{"formula": "V2CrAl", "sg": "F-43m", "xc": "r2SCAN meta-GGA", "highest magnetic moment on any atom [μ_B]": 2.72, "saturation magnetic polarisation Js [T]": 0.21, "Fermi-level spin polarization magnitude [%]": 100}
{"formula": "Ti6Mn6Fe3Ga2Si", "sg": "C2/m", "xc": "r2SCAN meta-GGA", "highest magnetic moment on any atom [μ_B]": 2.91, "saturation magnetic polarisation Js [T]": 0.65, "Fermi-level spin polarization magnitude [%]": 15}
{"formula": "monoclinic Mg3 Mn2 N4", "sg": "Cm, monoclinic", "xc": "r2SCAN meta-GGA", "highest magnetic moment on any atom [μ_B]": 2.89, "saturation magnetic polarisation Js [T]": 0.00, "Fermi-level spin polarization magnitude [%]": 100, "ferromagnetic stabilization energy relative to the lowest competing magnetic order [meV per magnetic atom]": -100}
{"formula": "tetragonal Cu13 Ni2 S20 Ta4 W1", "sg": "P-42m, tetragonal", "xc": "r2SCAN+rVV10", "remark": "the magnetic order is undecided", "highest magnetic moment on any atom [μ_B]": 0.46, "saturation magnetic polarisation Js [T]": 0.01, "Fermi-level spin polarization magnitude [%]": 100, "ferromagnetic stabilization energy relative to the lowest competing magnetic order [meV per magnetic atom]": 0.0}
{"formula": "tetragonal Al2 Ca4 Cu3 Nd4 O16", "sg": "I4/mmm, tetragonal", "xc": "r2SCAN meta-GGA", "remark": "4f moments left out", "highest magnetic moment on any atom [μ_B]": 0.49, "saturation magnetic polarisation Js [T]": 0.00, "ferromagnetic stabilization energy relative to the lowest competing magnetic order [meV per magnetic atom]": -57}
{"formula": "VO2", "sg": "Pbcn", "xc": "r2SCAN+U", "highest magnetic moment on any atom [μ_B]": 0.88, "saturation magnetic polarisation Js [T]": 0.40, "Fermi-level spin polarization magnitude [%]": 100, "ferromagnetic stabilization energy relative to the lowest competing magnetic order [meV per magnetic atom]": 18}
{"formula": "tetragonal Ga1 Ni6 Pt1", "sg": "P4/mmm, tetragonal", "xc": "DFT (PBEsol)", "highest magnetic moment on any atom [μ_B]": 0.62, "saturation magnetic polarisation Js [T]": 0.41, "Fermi-level spin polarization magnitude [%]": 67, "ferromagnetic stabilization energy relative to the lowest competing magnetic order [meV per magnetic atom]": 5}
{"formula": "monoclinic Ba1 Ni2 O6 Ti1", "sg": "C2/m, monoclinic", "xc": "r2SCAN+U", "remark": "the magnetic order is undecided", "highest magnetic moment on any atom [μ_B]": 1.44, "saturation magnetic polarisation Js [T]": 0.21, "Fermi-level spin polarization magnitude [%]": 97, "ferromagnetic stabilization energy relative to the lowest competing magnetic order [meV per magnetic atom]": 0.0}
{"formula": "cubic Hf3 Pd4 Sn4 V1", "sg": "P-43m, cubic", "xc": "r2SCAN meta-GGA", "highest magnetic moment on any atom [μ_B]": 1.92, "saturation magnetic polarisation Js [T]": 0.05, "Fermi-level spin polarization magnitude [%]": 66, "ferromagnetic stabilization energy relative to the lowest competing magnetic order [meV per magnetic atom]": 8}
{"formula": "tetragonal Mn1 N1 Ti1", "sg": "P4/nmm, tetragonal", "xc": "r2SCAN meta-GGA", "highest magnetic moment on any atom [μ_B]": 2.98, "saturation magnetic polarisation Js [T]": 0.00, "Fermi-level spin polarization magnitude [%]": 0.00, "ferromagnetic stabilization energy relative to the lowest competing magnetic order [meV per magnetic atom]": -81}
{"formula": "monoclinic Au1 Mn1 Nb1 Si1 Sn1", "sg": "Pm, monoclinic", "xc": "r2SCAN meta-GGA", "highest magnetic moment on any atom [μ_B]": 4.21, "saturation magnetic polarisation Js [T]": 0.00, "Fermi-level spin polarization magnitude [%]": 0.00, "ferromagnetic stabilization energy relative to the lowest competing magnetic order [meV per magnetic atom]": -6}
{"formula": "orthorhombic Ba1 K1 Mo1 Nb1 O6", "sg": "Fddd, orthorhombic", "xc": "r2SCAN meta-GGA", "highest magnetic moment on any atom [μ_B]": 0.76, "saturation magnetic polarisation Js [T]": 0.00, "Fermi-level spin polarization magnitude [%]": 0.00, "ferromagnetic stabilization energy relative to the lowest competing magnetic order [meV per magnetic atom]": -44}
{"formula": "monoclinic Ba1 La1 Mo1 O6 Re1", "sg": "C2/m, monoclinic", "xc": "HSE06 hybrid DFT", "highest magnetic moment on any atom [μ_B]": 1.47, "saturation magnetic polarisation Js [T]": 0.00, "ferromagnetic stabilization energy relative to the lowest competing magnetic order [meV per magnetic atom]": -339}
{"formula": "hexagonal Al1 Fe6 Sn1", "sg": "P-6m2, hexagonal", "xc": "r2SCAN meta-GGA", "highest magnetic moment on any atom [μ_B]": 2.71, "saturation magnetic polarisation Js [T]": 1.70, "Fermi-level spin polarization magnitude [%]": 26, "ferromagnetic stabilization energy relative to the lowest competing magnetic order [meV per magnetic atom]": 47}
{"formula": "tetragonal Cr2 O6 Tc1", "sg": "P4_2/mnm, tetragonal", "xc": "r2SCAN+U", "highest magnetic moment on any atom [μ_B]": 2.31, "saturation magnetic polarisation Js [T]": 0.90, "Fermi-level spin polarization magnitude [%]": 100, "ferromagnetic stabilization energy relative to the lowest competing magnetic order [meV per magnetic atom]": 16}
{"formula": "monoclinic Mg1 Sc5 Si1", "sg": "P2/m, monoclinic", "xc": "r2SCAN meta-GGA", "highest magnetic moment on any atom [μ_B]": 0.47, "saturation magnetic polarisation Js [T]": 0.00, "Fermi-level spin polarization magnitude [%]": 0.00}